[PBE0-D3(BJ)/SMD//B3LYP-D4 with no outer waters] aqueous-phase ligand substitution [Zn(H2O)6]²⁺ + C2H2O2S²⁻ → [Zn(C2H2O2S)(H2O)4] + 2 H2O, ligand, in any protonation state: thioglycolate (remark: the same calculation in ωB97M-V/SMD missed its lab check; the method's mean absolute error on like measurements is 8.8 log units): decadic logarithm of the complexation constant at 25 °C = 23.8
[r2SCAN-D4/SMD//B3LYP-D4 with no outer waters] reaction [Fe(H2O)6]³⁺ + H2P2O7²⁻ ⇌ [Fe(H2P2O7)(H2O)4]⁺ + 2 H2O in aqueous solution, ligand, in any protonation state: pyrophosphate (remark: the same calculation in ωB97M-V/SMD missed its lab check; the method's mean absolute error on like measurements is 8.8 log units): decadic logarithm of the complexation constant at 25 °C = 25.2
[PBE0-D3(BJ)/SMD//B3LYP-D4 with 12 explicit outer waters] the aqueous equilibrium [GaF2(H2O)4]⁺ + F⁻ ⇌ [GaF3(H2O)3] + H2O (remark: the same calculation in ωB97M-V/SMD missed its lab check; the method's mean absolute error on like measurements is 2.2 log units): decadic logarithm of the complexation constant at 25 °C = 2.5
[DLPNO-CCSD(T)/CBS//B3LYP-D4 plus ωB97M-V/SMD solvation with no outer waters] the aqueous equilibrium [Zn(H2O)6]²⁺ + SO3²⁻ ⇌ [Zn(SO3)(H2O)5] + H2O, ligand, in any protonation state: sulfite (remark: the same calculation in ωB97M-V/SMD missed its lab check; the method's mean absolute error on like measurements is 9.5 log units): decadic logarithm of the complexation constant at 25 °C = 15.1
[ωB97M-V/C-PCM//B3LYP-D4 with no outer waters] the aqueous equilibrium [Al(H2O)6]³⁺ + C3H6NO3⁻ ⇌ [Al(C3H6NO3)(H2O)4]²⁺ + 2 H2O, ligand, in any protonation state: L-serinate (remark: the same calculation in ωB97M-V/SMD missed its lab check): decadic logarithm of the complexation constant at 25 °C = 27.3
[ωB97M-V/SMD//B3LYP-D4 with no outer waters] aqueous equilibrium [Ga(H2O)6]³⁺ + P2O7⁴⁻ ⇌ [Ga(HP2O7)(OH)(H2O)3]⁻ + 2 H2O, ligand, in any protonation state: pyrophosphate (remark: this method missed its lab check; the method's mean absolute error on like measurements is 8.1 log units): decadic logarithm of the complexation constant at 25 °C = 47.3, standard Gibbs free energy of reaction at 25 °C = -269.8 kJ/mol
[PBE0-D3(BJ)/SMD//B3LYP-D4 with no outer waters] the aqueous equilibrium [Ga(H2O)6]³⁺ + SO3²⁻ ⇌ [Ga(SO3)(H2O)5]⁺ + H2O, ligand, in any protonation state: sulfite (remark: the same calculation in ωB97M-V/SMD missed its lab check; the method's mean absolute error on like measurements is 8.8 log units): decadic logarithm of the complexation constant at 25 °C = 28.2
[ωB97M-V/SMD//B3LYP-D4 with no outer waters] the aqueous equilibrium [Hg(H2O)6]²⁺ + CH2N5⁻ ⇌ [Hg(CH3N5)(OH)(H2O)2]⁺ + 3 H2O, ligand, in any protonation state: 5-aminotetrazolate (remark: this method missed its lab check; the method's mean absolute error on like measurements is 8.1 log units): decadic logarithm of the complexation constant at 25 °C = 14.5, standard Gibbs free energy of reaction at 25 °C = -83.0 kJ/mol
[ωB97M-V/C-PCM//B3LYP-D4 with no outer waters] aqueous equilibrium [Ni(SO4)(H2O)5] + SO4²⁻ ⇌ [Ni(SO4)2(H2O)4]²⁻ + H2O, ligand, in any protonation state: sulfate (remark: the same calculation in ωB97M-V/SMD missed its lab check): decadic logarithm of the complexation constant at 25 °C = 11.7
[ωB97M-V/SMD//B3LYP-D4 with 12 explicit outer waters] binding of F⁻ to [CdF3(H2O)3]⁻ in water to give [CdF4(H2O)2]²⁻ and H2O (remark: this method missed its lab check; the method's mean absolute error on like measurements is 1.8 log units): decadic logarithm of the complexation constant at 25 °C = -3.2, standard Gibbs free energy of reaction at 25 °C = 18.0 kJ/mol
[r2SCAN-D4/SMD//B3LYP-D4 with 12 explicit outer waters] [Cu(H2O)4]⁺(aq) + CH2N5⁻(aq) ⇌ [Cu(CH2N5)(H2O)](aq) + 3 H2O, ligand, in any protonation state: 5-aminotetrazolate (remark: the same calculation in ωB97M-V/SMD missed its lab check; the method's mean absolute error on like measurements is 1.9 log units): decadic logarithm of the complexation constant at 25 °C = 8.1
[LC-ωPBE-D3(BJ)/SMD//B3LYP-D4 with no outer waters] Co(H3SiO4)(H2O)5+ + H3SiO4- = Co(H3SiO4)2(H2O)4 + H2O (aqueous), ligand, in any protonation state: silicate (remark: the same calculation in ωB97M-V/SMD missed its lab check; the method's mean absolute error on like measurements is 8.8 log units): decadic logarithm of the complexation constant at 25 °C = 8.6